Calculated properties

At the ωB97X-D3(BJ) level, the gas-phase abstraction Ti(CH3)Cl3 + H → Ti(CH3)Cl2 + HCl shows a Hirshfeld charge on the Ti in the first product of 0.52 e, a H-Cl distance (new bond in the second product) of 1.28 Å and a H-Cl Mayer bond order (new bond in the second product) of 0.99.
At the ωB97X-D3(BJ) level, the gas-phase reaction between TiI4 and atomic H yielding TiI3 and HI by abstraction shows a Hirshfeld charge on the Ti in the first product of 0.28 e, a H-I distance (new bond in the second product) of 1.61 Å and a H-I Mayer bond order (new bond in the second product) of 0.99.
According to ωB97X-D3(BJ), the gas-phase abstraction Ti(N(CH3)2)4 + OH → Ti(CH3NCH2)(N(CH3)2)3 + H2O has a Hirshfeld charge on the Ti in the first product of 0.40 e, a O-H distance (new bond in the second product) of 0.96 Å, a O-H Mayer bond order (new bond in the second product) of 1.00 and a Hirshfeld charge on the O in the second product of -0.33 e.